AlZnAgPd (F-43m)
functional: DFT-HSE06
near-Fermi-level density of states (DOS, window half-width ≈ 0.2 eV): 0.235 states/eV per atom
mean magnitude of the group velocity on the Fermi surface: 14.24 10⁵ m/s
GH: 39.16 GPa
E_Hill: 106.5 GPa
elastic tensor component C11: 147.9 GPa
elastic tensor component C12: 116.5 GPa

kesterite copper zinc tin sulfide, at a pressure of 16 GPa
functional: DFT-r2SCAN
electron effective mass m*: 0.17 mₑ

In2Cd4AsPN8 (Pm)
functional: DFT-HSE06
computed minimum direct band gap: 1.305 eV

Cd2AlBiO6 (R3), on the lattice of Cd2GaBiO6
functional: QSGW
computed minimum direct band gap: 2.413 eV

GaAl3Cd2Te8 (C2)
functional: M06-2X
computed minimum direct band gap: 4.728 eV

carbon diselenide (CSe2) (P63/mmc), at a pressure of 4 GPa
functional: DFT (LDA)
computed VBM–CBM gap: 0.00 eV

GaNiCr4C2 (P-6m2)
functional: DFT (LDA)
near-Fermi-level density of states (DOS, window half-width ≈ 0.2 eV): 0.993 states/eV per atom

WTa3B3 (R3m), +2.25% uniaxial strain parallel to [0001]
functional: DFT-r2SCAN
⟨ε⊥⟩: -0.687 %

CuSr2Sb (Fm-3m)
functional: DFT-PBEsol
GH: 24.02 GPa
E_Hill: 59.70 GPa
elastic tensor component C11: 76.46 GPa
elastic tensor component C12: 19.75 GPa
elastic tensor component C44: 21.50 GPa

Al3InSb2As2 (R3m), -1.5% (0001) biaxial strain
functional: MACE-MPA-0 (machine-learned potential)
elastic strain energy: 3.948 meV per atom
mean in-plane stress (negative in compression): -1.542 GPa

Au2TlRbI4 (I222)
functional: LC-ωPBE
cell volume per atom: 40.9 A^3/atom

P2O3 (R3m)
functional: AFQMC
E_coh per atom: 4.658 eV per atom
expt.: P4O6 (P21/m): cohesive energy = 4393.7 kJ/mol, or 4.5538 eV per atom (enthalpy of atomisation at 298 K)